Simulation summary

Compound, Symmetry, Functional, Remark, net magnetization [μ_B/atom]
sudburyite (PdSb), No. 194, r2SCAN, -, 0.00
KPbO(BO3), Pnma, r2SCAN, -, 0.00
Nb2Ru3Ge2, R3m, PBE, -, 0.00
OsIrBe2, No. 225, PBE, -, 0.00
ThMn2AlGe, I4mm, PBE, -, 0.00
PaPtZn, No. 194, r2SCAN, the magnetic order is undecided, 0.31
Na9Ba4O, No. 146, PBEsol, -, 0.00
Sr4MnO5, No. 166, r²SCAN+U, the magnetic order is undecided, 0.50
orthorhombic Cr2B, -, r2SCAN, -, 0.00
BiCuSCl2, No. 63, PBE, -, 0.00
HgZrTe2, No. 194, r2SCAN, -, 0.00
beta-SrNH, -, r2SCAN, -, 0.00
YPt2B, P6222, r2SCAN, -, 0.00
raspite (PbWO4), No. 14, r2SCAN, -, 0.00
RuCl2F, No. 71, r²SCAN+rVV10, -, 0.25
CaRuGeH, No. 129, r2SCAN, -, 0.00
ZrNiGe, No. 62, r2SCAN, -, 0.00
BeScAlS4, No. 62, r²SCANh, -, 0.00
Os2SiO4(PO4)2, C2/c, r2SCAN, -, 0.00
SrPdO2, No. 63, r2SCAN, -, 0.00
BaTeCl6, P63/m, r²SCAN+rVV10, -, 0.00
YMn2P2, No. 139, r2SCAN, -, 0.00
B4H4S6, No. 1, r2SCAN, -, 0.00
AgCd(CO3)F, P-6c2, r2SCAN, -, 0.00
ScMnRh4Sb2, No. 166, r2SCAN, -, 0.00
Cu2S, No. 164, r²SCAN+rVV10, -, 0.00
Mg3Ag, P63/mmc, r2SCAN, -, 0.00
RaBa2Sb2, P-3m1, r2SCAN, -, 0.00
TiVO4, Cmmm, r²SCAN+U, -, 0.00
AgSbSBr2, No. 63, optB86b-vdW, -, 0.00
K2PdTe2, No. 71, PBE, -, 0.00
Na3Nb5O10, No. 38, r2SCAN, -, 0.00